Compound & System & Method & Remark & Fermi-level-independent charge state within the band gap of Si [e] \\
\hline
N dangling bond (backed by two Si) with Se in place of the N near the interface of nitrided SiO2 on Si(110) & distance from interface 2 into the Si: 0.2 Å & r2SCAN meta-GGA & one site in one model; shallow levels aren't counted & 0.00 \\
regular Si atom (as a self-trapping site) near the interface of La-doped HfO2/SiO2 on Si(001) & 1.6 Å into the amorphous SiO2 from interface 2, the first interface of SiO2 with HfO2, at a site bonded to 4 O & TASK & one site in one model; shallow levels aren't counted & 0.00 \\